First-principles data

We ran r²SCAN on the (111) surface of MgCuP [F-43m] (remark: may be polar) and found that its E_surf is 0.9 J m⁻².
When L21 Co2ZrAl is calculated with r²SCAN, the shear modulus of elasticity is 98 GPa and the E-modulus is 242 GPa.
When Zr3TiFe8 [R3m] is calculated with r²SCAN, the bulk modulus is 138 GPa.
When Zr3AlO [Cmcm, orthorhombic] is calculated with r²SCAN, the V/N is 17 Å3/atom.
We ran r²SCAN on CoScTe [F-43m, cubic] and found that its shear modulus of elasticity is 74 GPa and its E-modulus is 184 GPa.
We ran r2SCAN+rVV10 on the KInO2 (10-17) surface [R-3m, rhombohedral] and found that its E_surf is 0.9 J m⁻².
We ran r²SCAN on MnPd3O8 [P2/m, monoclinic] and found that its V/N is 10 Å3/atom.
We ran HSE06 with spin-orbit coupling on zinc-blende GaBi [F-43m, cubic] and found that its computed bandgap is 0.0 eV.
We ran r²SCAN on Mn3B2 [P4/mbm, tetragonal] and found that its density is 7.00 g/cm³, its energy relative to competing phases is 78 meV atom⁻¹, its atomization energy per atom is 4.71 eV per atom and its total density of states (TDOS) at EF is 0.58 per eV per atom.
When Cd2ZnSe3 [Imm2, orthorhombic] is calculated with HSE06+D3, the V/N is 26 Å3/atom.
We ran r²SCAN on SnIrTe [P21/c, monoclinic] and found that its magnetic moment is 0.0 μ_B/atom.
When Si2ON2 [Cmc21] is calculated with r²SCAN, the magnetic moment is 0.0 μ_B/atom.